compound	symmetry	system	theory	result
C2Cl4N3P	Cmcm	-1.5% biaxial strain in the (010) plane	HSE06+D3	distance from carbon to the furthest atom in its first coordination sphere 1.331 angstrom; out-of-plane strain normal to (010) 0.955 %
TaW3C2N2	Cm	-1.6% uniaxial strain along [001]	DFT-r2SCAN	distance from carbon to the furthest atom in its first coordination sphere 2.216 angstrom; average lateral strain 0.389 %
C14H12O8S4	P-1	-1% biaxial strain in the (001) plane	HSE06+D3	distance from carbon to the furthest atom in its first coordination sphere 1.482 angstrom
alpha-CF4	C2/c	at 6 GPa	HSE06+D3	distance from carbon to the furthest atom in its first coordination sphere 1.321 angstrom; (V − V_0)/V_0 -25.94 %
C16H4F6P2Se2	P-1	at 3 GPa	HSE06+D3	distance from carbon to the furthest atom in its first coordination sphere 1.453 angstrom; (V − V_0)/V_0 -14.69 %
C20H12N4NiS8	P-1	at 3 GPa	rVV10	distance from carbon to the furthest atom in its first coordination sphere 1.500 angstrom; (V − V_0)/V_0 -12.37 %
C4H10N2O4	P212121	at 8 GPa	r2SCAN+D3(BJ)	distance from carbon to the furthest atom in its first coordination sphere 1.312 angstrom; (V − V_0)/V_0 -16.62 %
C5H13N3O3	P-1	-1% biaxial strain in the (001) plane	r2SCAN+D3(BJ)	distance from carbon to the furthest atom in its first coordination sphere 1.315 angstrom; out-of-plane strain normal to (001) 0.651 %
KCN5O2	Cc	-1.5% biaxial strain in the (001) plane	DFT-HSE06	distance from carbon to the furthest atom in its first coordination sphere 1.422 angstrom; out-of-plane strain normal to (001) 1.536 %
C26H18N4Ni	Cmc21	at 3 GPa	r2SCAN+rVV10	distance from carbon to the furthest atom in its first coordination sphere 1.428 angstrom; (V − V_0)/V_0 -11.83 %
CS2	Cmce	+4.5% biaxial strain in the (010) plane	HSE06+D3	distance from carbon to the furthest atom in its first coordination sphere 1.543 angstrom; out-of-plane strain normal to (010) -3.722 %
C6H6N2O2Te	P-1	at 1.5 GPa	r2SCAN+D3(BJ)	distance from carbon to the furthest atom in its first coordination sphere 1.459 angstrom; (V − V_0)/V_0 -9.343 %
C18H12P4	P-1	at 1 GPa	HSE06+D3	distance from carbon to the furthest atom in its first coordination sphere 1.441 angstrom; (V − V_0)/V_0 -9.792 %
TbPtC2	Amm2	-	DFT-PBEsol	distance from carbon to the furthest atom in its first coordination sphere 1.373 angstrom
Ge2Si11C	Imm2	+0.8% biaxial strain in the (100) plane	DFT-r2SCAN	distance from carbon to the furthest atom in its first coordination sphere 2.133 angstrom; out-of-plane strain normal to (100) -0.401 %
C4H12Si	Pnma	-	HSE06+D3	distance from carbon to the furthest atom in its first coordination sphere 1.093 angstrom